According to PBEsol, the band of the antisymmetric N-H stretch of NH2 bonded to Si (one mode per cell) at the reacting site before the step N-H* + N-Hf(NH2)3* → (N)2Hf(NH2)2* + NH3 (earlier: HfCl4 binds at N-H and loses Cl as HCl, then NH3 replaces the grafted group's Cl with NH2, releasing HCl (three times)) on β-Si3N4(0001) surface terminated with 6.0 NH2 and 6.0 NH per nm² (1.5 nm² cell) (remark: not checked against measurements; rough, from few k-points) has an integrated IR absorption intensity per cell, summed over both in-plane polarisations of 33 km/mol.
At the HISS level, an N vacancy with added 2 F near the interface of SiO2 on GaN(1-100) (0.5 Å into the GaN from interface 1) (remark: one site in one model; shallow levels aren't counted; its depth differs with its charge) shows a stable charge state at the VBM of GaN of 1 e and a q (E_F at GaN CBM) of -1 e.
At the r2SCAN on HSE06 geometries level, the (Nb_Hf–H_i) defect complex in baddeleyite-type hafnia (charge -1, spin 1/2, about C1 symmetry, nucleus: H with 1 Nb at 1.76 Å and 1 Hf at 2.26 Å, part of the defect, 1.76 Å from the atom with the most spin) shows an isotropic component of the ¹H hyperfine tensor of -46.6 MHz, a ¹H anisotropic hyperfine constant b (A∥ = a + 2b) of 8.87 MHz and a net spin within the atom's Voronoi cell of -0.007 electrons.
According to PBEsol, manganese as a solute on the (111) face of iridium (Fm-3m) (unreconstructed, with the B step (close-packed, with a triangular microfacet), on the vicinal (332) surface with terraces 12.5 Å wide, one Mn per 8.1 Å of step, with Mn in place of a top-layer Ir atom at the step's foot) (remark: converged only to about 0.04 eV) has a work-function shift Δφ with respect to the clean surface of 0.11 eV.